H2O adsorbed on a full inhibitor layer of bis(dimethylamino)dimethylsilane (bound by SiMe2(NMe2)2 + H* → SiC4H12N* + C2H7N; 1.8 per nm²) on a-Al2O3 slab with 7.2 surface OH per nm² (surface cell area 1.11 nm²) was studied in transition-state theory on ωB97M-V//r2SCAN+rVV10 (remark: r2SCAN+rVV10 missed its lab check on layers' densities and losses; one patch of a glass that a learned potential made; the slab has a lower form), where its Ea(molecular desorption, 250 °C) in the Arrhenius rate law equals 0.76 eV, its common logarithm of k_des in s⁻¹ for the molecularly adsorbed species leaving intact at 150 °C equals 7.9, its common logarithm of k_des in s⁻¹ for the molecularly adsorbed species leaving intact at 250 °C equals 9.7, its common logarithm of k_des in s⁻¹ for the molecularly adsorbed species leaving intact at 350 °C equals 10.8 and its common logarithm of k_des in s⁻¹ for the molecularly adsorbed species leaving intact at 450 °C equals 11.6. Within transition-state theory on optB88-vdW//r2SCAN+rVV10, (diisopropylamino)silane adsorbed on pristine W(110) (surface cell area 1.13 nm²) (remark: not checked against measurements) is found to have an Ea(molecular desorption, 250 °C) in the Arrhenius rate law of 2.98 eV, a common logarithm of k_des in s⁻¹ for the molecularly adsorbed species leaving intact at 150 °C of -16.5, a common logarithm of k_des in s⁻¹ for the molecularly adsorbed species leaving intact at 250 °C of -9.7, a common logarithm of k_des in s⁻¹ for the molecularly adsorbed species leaving intact at 350 °C of -5.1 and a common logarithm of k_des in s⁻¹ for the molecularly adsorbed species leaving intact at 450 °C of -1.8. Trichloro(cyclopentadienyl)hafnium adsorbed on pristine Ru(0001) (surface cell area 1.01 nm²) was studied in transition-state theory on optB88-vdW//r2SCAN+rVV10 (remark: not checked against measurements; the adsorbed molecule has a nearly broken bond), where its Ea(molecular desorption, 250 °C) in the Arrhenius rate law equals 2.86 eV, its common logarithm of k_des in s⁻¹ for the molecularly adsorbed species leaving intact at 150 °C equals -15.3, its common logarithm of k_des in s⁻¹ for the molecularly adsorbed species leaving intact at 250 °C equals -8.7, its common logarithm of k_des in s⁻¹ for the molecularly adsorbed species leaving intact at 350 °C equals -4.3 and its common logarithm of k_des in s⁻¹ for the molecularly adsorbed species leaving intact at 450 °C equals -1.2. Within transition-state theory on ωB97M-V//r2SCAN+rVV10, diethyl sulfide adsorbed on methylated amorphous SiO2 (a model of SiOCH), with 2.8 Si-CH3 and 1.4 OH per nm² (1.45 nm² cell) (remark: not checked against measurements; one patch of a glass that a learned potential made; the slab may have a lower form) is found to have an Ea(molecular desorption, 250 °C) in the Arrhenius rate law of 0.63 eV, a common logarithm of k_des in s⁻¹ for the molecularly adsorbed species leaving intact at 150 °C of 8.9, a common logarithm of k_des in s⁻¹ for the molecularly adsorbed species leaving intact at 250 °C of 10.4, a common logarithm of k_des in s⁻¹ for the molecularly adsorbed species leaving intact at 350 °C of 11.3 and a common logarithm of k_des in s⁻¹ for the molecularly adsorbed species leaving intact at 450 °C of 12.0. Mo(CO)6 adsorbed on a full inhibitor layer of benzenethiol (bound by PhSH + NH2* → C6H5S* + NH3; 3.4 per nm²), less one molecule per cell, on amorphous Si3N4 with 4.3 NH2 and 4.3 NH per nm² (1.16 nm² cell) was studied in transition-state theory on optB88-vdW//r2SCAN+rVV10 (remark: not checked against measurements; one patch of a glass that a learned potential made; the slab has a lower form; with estimated vibrations), where its Ea(molecular desorption, 250 °C) in the Arrhenius rate law equals 0.56 eV, its common logarithm of k_des in s⁻¹ for the molecularly adsorbed species leaving intact at 150 °C equals 9.7, its common logarithm of k_des in s⁻¹ for the molecularly adsorbed species leaving intact at 250 °C equals 11.0 and its common logarithm of k_des in s⁻¹ for the molecularly adsorbed species leaving intact at 350 °C equals 11.9. RuO4 adsorbed on a full inhibitor layer of pivalic acid (bound by tBuCOOH → C5H9O2* + ½ H2; 3.9 per nm²) on clean TiN(100) (surface cell area 1.78 nm²) was studied in transition-state theory on r2SCAN+rVV10 (remark: not checked against measurements; each molecule is taken to wait as the bound ion; its electronic state is in doubt; the adsorbed precursor is ionized, so this holds only at about one per cell; the reference layer relaxed to a lower form; with estimated vibrations), where its Ea(molecular desorption, 250 °C) in the Arrhenius rate law equals 0.98 eV, its log₁₀ of the Arrhenius prefactor for desorption of the intact molecule, in s⁻¹, at 250 °C equals 15.4, its common logarithm of k_des in s⁻¹ for the molecularly adsorbed species leaving intact at 150 °C equals 3.7, its common logarithm of k_des in s⁻¹ for the molecularly adsorbed species leaving intact at 250 °C equals 6.0 and its common logarithm of k_des in s⁻¹ for the molecularly adsorbed species leaving intact at 350 °C equals 7.5.